Ruddlesden-Popper Sr₃Fe₂O₆ (space group I4/mmm, No. 139); r²SCAN+rVV10; highest magnetic moment on any atom: 3.56 μB; saturation magnetization: 0.00 T; E(lowest non-FM order) − E(FM): -264 meV per magnetic atom